{"formula": "orthorhombic LiGeVO4", "sg": "Cmcm", "xc": "r2SCAN", "magnetization M [μ_B/atom]": 0.0}
{"formula": "cubic Ni7V6Si2", "sg": "Fd-3m", "xc": "PBE", "magnetization M [μ_B/atom]": 0.1}
{"formula": "tetragonal FeOF (iron oxyfluoride)", "sg": "P42/m", "xc": "r2SCAN", "magnetization M [μ_B/atom]": 0.0}
{"formula": "hexagonal Fe3C2Ge", "sg": "P63/mmc", "case": "lattice parameters set to Ti3C2Ge values", "xc": "WC", "magnetization M [μ_B/atom]": 0.5}